Task: estimate the r2SCAN on HSE06 geometries result for Mg on Ga's site next to a vacancy of O in β-Ga2O3 [C2/m] (charge 0, spin 1/2, on the O site with 3 Ga at a mean 1.91 Å and the Ga site with 6 O at a mean 2.00 Å, about C1 symmetry, nucleus: Mg with 5 O at 1.96 to 2.11 Å, part of the defect, 3.45 Å from the atom with the most spin) (remark: this charge is never the stable one).
Answer: magnesium-25 quadrupole coupling constant eQV_zz/h 12.9 MHz and integrated spin magnetization in the atom's Voronoi volume 0.052 electrons

Task: estimate the DFT-r2SCAN result for an O atom (bonded to 4 In at 2.10 to 2.31 Å) in amorphous indium-zinc oxide (1:1 In:Zn) (undefected host, quenched structure no. 3) (remark: such values missed their lab check; a learned potential made the glass).
Answer: ¹⁷O quadrupole coupling C_Q (eQV_zz/h) 5.70 MHz and η$_{Q}$ 0.38

Q: What does r2SCAN + a Boltzmann size-effect model give for CaNi$_{2}$Si [P6$_{3}$/mmc, #194] ((11$\bar{2}$0) single crystal, transport along [1$\bar{1}$00], fully diffuse surface scattering (p = 0)) (remark: not checked against measurements; its bulk resistivity comes from a calculation that missed its lab check)?
A: The electrical resistivity as a 5 nm thin film at 295 K is 15.2 μΩ·cm, the electrical resistivity as a 10 nm thin film at 295 K is 12.0 μΩ·cm and the electrical resistivity as a 20 nm thin film at 295 K is 10.2 μΩ·cm.

Q: What does a collision-limit estimate on CCSD(T)//PBE0-D3(BJ) with Lindemann falloff give for the gas-phase reaction Al(C2H5)F2 → Al(C2H5)F + F (remark: not checked against measurements)?
A: The upper bound on the rate constant as log10(k/s⁻¹), 300 °C, 100 Pa N$_{2}$ is -43.1.

Q: What does harmonic transition-state theory on rev-vdW-DF2 give for TaBr$_{3}$* + NH$_{2}$* formation from Ta(NH$_{2}$)Br$_{3}$* on the (10$\bar{1}$1) plane of ε-TaN with a terminating N layer (remark: this method missed its lab check on barriers; an earlier saddle may be higher; further bonds break past the saddle)?
A: The log10 of the forward rate coefficient in s⁻¹ at 200 °C is 6.4, the log10 of the forward rate coefficient in s⁻¹ at 300 °C is 7.6, the log10 of the forward rate coefficient in s⁻¹ at 400 °C is 8.5 and the log10 of the reverse rate coefficient in s⁻¹ per surface site at 300 °C, for unit coverages of the reacting species is 2.8.

Task: estimate the DFT-HSE06 result for an In vacancy (VIn) in InGaZnO$_{4}$ (IGZO) [P2/m, #10] (Ga and Zn ordered in rows, charge -1, spin 1, on the In site with 6 O at a mean 2.19 Å, about C2h symmetry, nucleus: Ga with 5 O at 1.87 to 2.17 Å, 4.8 Å from the atom with the most spin, mean of 4 alike) (remark: this charge is never the stable one).
Answer: nuclear quadrupole coupling constant (NQCC) of gallium-69 8.51 MHz, quadrupolar asymmetry parameter η$_{Q}$ 0.67 and integrated spin magnetization in the atom's Voronoi volume 0.000 electrons

Task: estimate the RPBE result for WRh3 [P63/mmc] (remark: not checked against measurements).
Answer: dimensionless electron–phonon coupling λ$_{el}$-ph 0.393, electron–phonon transport coupling parameter λ$_{tr}$ for current along a 0.385, λ$_{tr}$ along the c axis 0.395 and logarithmic mean phonon energy, ω$_{log}$ 19.7 meV

Task: estimate the r2SCAN+rVV10 result for atomic N adsorbed on Si(110), with one H on each top Si atom (θ = 0.80 nm⁻²) (remark: not checked against measurements; at best metastable, as a reacted form is lower in r2SCAN+rVV10; a bond of the surface opens).
Answer: E$_{ad}$ (negative values indicate attraction to the surface) -4.01 eV and ΔE$_{ads}$ relative to ½ N$_{2}$(g) 0.78 eV

Q: What does DFT-HSE06 give for Sr$_{5}$Sn$_{3}$ [I4/mcm, #140] (crystal structure from r2SCAN) (remark: the structure isn't fully relaxed; its Fermi surface is small, so slight doping could change this greatly)?
A: The v$_{F}$ (Fermi-surface average) is 3.03 ×10⁵ m/s.

Q: What does ωB97M-V//ωB97X-D3(BJ) give for the gas-phase dissociation Nb(NMe2)3⁻ → Nb(NMe2)2⁻ + NMe2 (remark: not checked against measurements; a ground state's spin is unsure)?
A: The dissociation energy at 0 K is 3.24 eV.

Task: estimate the RPBE result for an individual Cu ad-atom on Cu(111) whose topmost layer has one in four atoms replaced by Ru (remark: not checked against measurements; the slab's magnetism may be an artefact; the added element's arrangement is assumed).
Answer: lowest hopping diffusion barrier 0.165 eV

Q: What does r2SCAN+rVV10//rev-vdW-DF2 give for NiF(ads) on NiSi(111) with Ni/Si termination (remark: the same calculation in rev-vdW-DF2 missed its lab check; a bond is so stretched that an adsorbate may be little more than its pieces; some starts fell apart, so it may be short-lived)?
A: The energy of formation from Ni(s), HF(g) and H$_{2}$(g) is -1.38 eV.

Task: estimate the scalar-relativistic r2SCAN result for an isolated system of one neutral manganese atom and one neutral osmium atom (unrestricted formalism, lowest electronic state obtained).
Answer: net number of unpaired electrons at 0.7 Å 3, net number of unpaired electrons at 0.8 Å 3, net number of unpaired electrons at 0.9 Å 3, net number of unpaired electrons at 1 Å 3, net number of unpaired electrons at 1.1 Å 3 and net number of unpaired electrons at 1.2 Å 3

Q: What does CCSD(T)//ωB97X-D3(BJ) give for the gas-phase dissociation BHEt → BH + C2H5 (remark: not checked against measurements)?
A: The bond dissociation energy (BDE) at 0 K is 3.29 eV.

Q: What does r2SCAN ΔSCF on HSE06 geometries give for the mean line of the regular O atoms inside the amorphous Si4O5N2 in a stack of Si(001)–Si$_{4}$O$_{5}$N$_{2}$ interface (remark: one small model of the interface)?
A: The E$_{VBM}$(Si) − E$_{CL}$(O 1s), calibrated to one experimental line is 532.35 eV.

Q: What does HSE06 on r2SCAN+rVV10 geometries give for Hf$_{0.5}$Zr$_{0.5}$O$_{2}$ (monoclinic, P21/c) (ε$_{xx}$ = ε$_{yy}$ = 0% referred to the polar phase's (111) plane, this phase's own lowest-energy orientation, one SQS realization, Hf$_{16}$Zr$_{16}$O$_{64}$) (remark: not checked against measurements; the monoclinic phase is strongly distorted)?
A: The computed bandgap is 5.99 eV.

Q: What does r2SCAN-D4//ωB97X-D3(BJ) give for the gas-phase dissociation imidazole → C3H3N2 (SMILES C1=CN=C[N]1) + H (remark: not checked against measurements)?
A: The bond dissociation energy (BDE) at 0 K is 3.97 eV.

Task: estimate the rev-vdW-DF2 result for the reaction Ni(tmeda)(C2H5)Cl* → Ni(tmeda)Cl* + C2H5* on Al/Ni-terminated NiAl(110) (tmeda: tetramethylethylenediamine) (remark: this method puts whole depositions too far uphill).
Answer: ΔE$_{r}$ (each adsorbed species calculated separately) -0.80 eV

Q: What does DFT-HSE06 give for Sn on P's site in zinc-blende AlP [F-43m] (remark: a charge may not be stable; not checked against measurements)?
A: The (2+/+) CTL above the VBM is 0.07 eV and the (2+/+) CTL below the CBM is 2.21 eV.

Task: estimate the DFT-r2SCAN result for chlorine incorporated in place of oxygen in an amorphous oxide of In, Ga and Zn in the atomic ratio 2:1:1 (average over sites) (remark: a learned potential made the glass; not checked against measurements; some of its traps are shallow in r2SCAN, and may ionise in a larger cell).
Answer: (+/−) CTL below the CBM -0.81 eV

Q: What does RPBE//r2SCAN+rVV10 give for the reaction Co* + 2 Hacac(g) → Co(acac)2(g) + H2(g) at the added Co atom (originally bonded to 3 Co) on Co(0001) with an adatom (1.31 nm² supercell) (remark: not checked against measurements; another spin state is close in energy)?
A: The overall reaction energy, normalised to the number of atoms removed is 0.00 eV.

Q: What does r2SCAN+rVV10 give for the etch step HF(g) → F (on 3 Rh) + H (on 3 Rh) (HF breaking its H-F bond) on clean Rh(111) (0.99 nm² supercell) (remark: not checked against measurements; r2SCAN+rVV10's magnetism here may be an artefact)?
A: The pre-reaction adsorption energy, negative for a bound state is -0.28 eV and the reaction energy relative to the separated reactants is -0.63 eV.

Q: What does DFT-r2SCAN give for tetragonal zirconium dihydride (crystal structure from r2SCAN)?
A: The product of bulk resistivity and electron mean free path for current along a, with constant mean free path is 19.9 ×10⁻¹⁶ Ω m², the resistivity–mean free path product for transport along c, constant-λ approximation is 18.3 ×10⁻¹⁶ Ω m² and the resistivity scaling figure of merit ρλ (constant-λ approximation, from orientation-averaged σ) is 19.3 ×10⁻¹⁶ Ω m².

Task: estimate the r2SCAN + Landauer transport result for hcp Ru asymmetric 22° GB (10 $\bar{9}$ $\bar{1}$ 7)/(5 $\bar{1}$1 6 7) with interstitial C (ML-potential energy ranking 3 of 101 (1 = lowest energy), solute loading 0.84 atoms per nm²) (remark: this method missed its lab check on pure metals' clean boundaries).
Answer: solute-induced increase in specific grain boundary resistance -0.014 fΩ m², area-specific resistance 0.648 fΩ m², mean reflection coefficient for electrons arriving from the (10 $\bar{9}$ $\bar{1}$ 7) grain 50.2 %, mean reflection coefficient for electrons arriving from the (5 $\bar{1}$1 6 7) grain 51.3 % and Landauer conductance per unit area 0.7828 ×10¹⁵ S/m²

Task: estimate the HSE06 on r2SCAN+rVV10 geometries result for a substrate-free brookite-type TiO$_{2}$ film ((001) orientation, 3 cation layers) (hkl relative to a 9.2 Å × 5.4 Å × 5.1 Å cell, unpassivated) (remark: this method missed its lab check; it may have no barrier to the lower form; only metastable; the k-mesh can miss a band edge).
Answer: depth of the bulk valence band maximum below the average of the two surface vacuum levels 8.20 eV

Task: estimate the DD-r2SCAN result for Ta replacing Hf (TaHf) in o-hafnium oxide [Pca2$_{1}$, #29] (net magnetization 1 μB (q = -4), 0 μB (q = -5)) (remark: an unsure charge correction; such values missed their lab check).
Answer: vertical excitation energy from the defect level to the CBM, initial charge state -5 1.43 eV and E$_{em}$ for hole capture at q = -5 (vertical, if radiative) 5.45 eV

Task: estimate the DFT-r2SCAN result for interstitial O next to interstitial O in α-Al2O3 [R-3c] (charge -2) (remark: such values missed their lab check, which had only other elements).
Answer: Al 2p E$_{B}$(defective) − E$_{B}$(pristine) in the initial-state picture for an atom 3.3 Å from the defect centre -0.47 eV

Task: estimate the binary-encounter-Bethe (BEB) theory on Hartree-Fock orbitals with an ωB97M-V threshold result for gaseous CuCp(thf) (name: (cyclopentadienyl)(tetrahydrofuran)copper) (remark: not checked against measurements; Hartree-Fock's electronic state may differ from DFT's).
Answer: k$_{ion}$ (Maxwellian electrons, k$_{BT}$ = 2 eV) 1.7e-15 m³/s, k$_{ion}$ (Maxwellian electrons, k$_{BT}$ = 3 eV) 8.1e-15 m³/s, k$_{ion}$ (Maxwellian electrons, k$_{BT}$ = 5 eV) 3.8e-14 m³/s and k$_{ion}$ (Maxwellian electrons, k$_{BT}$ = 10 eV) 1.7e-13 m³/s

Q: What does optB88-vdW//rev-vdW-DF2 give for the reaction AlH(Cp)* → Al(Cp)* + H* on Al-terminated Al3Ta(110) (remark: the same calculation in rev-vdW-DF2 missed its lab check; the saddle is mainly another motion than the bond's breaking; the top lies below the separated reactants or products)?
A: The activation barrier relative to the adsorbed reactant is 0.48 eV.

Task: estimate the DFT-HSE06 result for B on a lattice site (BGe) in germanium-I (Δμ$_{i}$ = 0 for all elements, relative to the elemental phases) (remark: an unsure finite-size correction; not checked against measurements).
Answer: formation energy with the Fermi level at midgap 0.75 eV, defect charge state q (E$_{F}$ at midgap) -1 e and defect formation energy at the valence band maximum (q = -1) 1.13 eV

Q: What does r2SCAN-D4//ωB97X-D3(BJ) give for the gas-phase dissociative ionization e⁻ + IrCl3Br → IrCl2Br + Cl⁺ + 2 e⁻ (remark: not checked against measurements; a ground state's spin is unsure)?
A: The reaction threshold energy from thermochemistry at 0 K is 15.62 eV.

Task: estimate the DFT-r2SCAN result for a free-standing 0.75 nm thick (101) film of CuAl2 [I4/mcm] (12 atomic layers, both faces Al-terminated and cut 0.34 Å above the next Cu layer, with 4.3 H atoms/nm² adsorbed in an ordered layer on the top face) (remark: this method missed its lab check on elements' work functions).
Answer: mean work function φ (upper and lower surfaces) 4.50 eV